Calculated properties

[LDA] WSiC2 [P-4m2]: density of states at the Fermi level = 0.683 states/eV per atom, mean Fermi velocity = 4.064 10⁵ m/s
[SevenNet-0 (machine-learned potential)] Mn1 P2 V1 [P-3m1, no. 164] (remark: doubtful: it relaxed to a cell whose proportions differ from the given one's by over 8%): shear modulus (Hill average) = 63.27 GPa, Young's modulus (Hill average) = 165.8 GPa, elastic constant C11 = 186.9 GPa, elastic constant C12 = 120.7 GPa, elastic constant C13 = 111.8 GPa, elastic constant C33 = 255.1 GPa
[PBEsol] Al1 Ga5 Sb6 [P3m1, no. 156]: density = 5.362 g/cm³, mean distance to the nearest neighbour = 2.644 Å, lattice constant a = 4.308 Å, lattice constant c = 21.31 Å, mean distance from the Sb site to its 4 nearest neighbours = 2.647 Å
[r²SCAN] Cd3 Mg3 S5 Se1 [P3m1, no. 156]: hole mass (harmonic mean over directions) = 0.508 m_e
[Stillinger-Weber (force field)] ordered W0.5Mo0.5S2, ultrathin sheet, in-plane strain: -1%, biaxial: energy relative to the unstrained cell = 2.615 meV/atom, mean in-plane stress, positive in tension = -1.524 N/m
[PBEsol] Nb1 O4 Zr1 [P-4m2, no. 115]: formation energy = -2.96 eV/atom
[r²SCAN] ordered Mg0.25Zn0.75O [Pm, no. 6]: hole mass (harmonic mean over directions) = 0.780 m_e
[r²SCAN] Fe1 Mg1 O2 [Pmmm, no. 47], biaxial ε_∥ = +0.5%, (001) plane (remark: doubtful: the run may have ended in a false, metastable or unconverged electronic or spin state): density of states within about 0.4 eV of the Fermi level = 0.404 states/eV per atom, largest spin moment on one atom = 3.538 μB
[PBE+U] Ag1 Ba1 F7 Ni2 [Imma, no. 74]: lattice constant a = 7.605 Å, lattice constant b = 7.941 Å, lattice constant c = 10.69 Å
[PBE] ordered Ga0.75Al0.25Sb0.25As0.75 [Cm, no. 8] (remark: doubtful: the gap is so narrow that the bands may be crossed or inverted): calculated smallest direct gap = 0.124 eV
[MS2] ordered Sn2.5Ge0.5C2 [R3m, no. 160] (remark: doubtful: it includes the strain energy of another functional's geometry): formation energy = 0.75 eV/atom
[BLYP] BaSrBiCl [P4/mmm]: volume = 41.3 Å³/atom